HSE06 gives hydrogen interstitial (H_i) in low-density amorphous InGaZnO4, density 5.53 g/cc (mean across sites) (remark: a learned potential made the glass; not checked against measurements; the RPA puts such levels lower in energy; some of its traps are shallow in r2SCAN, and may ionise in a larger cell) a transition level below conduction band (+1/-1) of -0.47 eV and a transition level below conduction band (+1/-1, after any downhill hop at each charge) of -0.49 eV.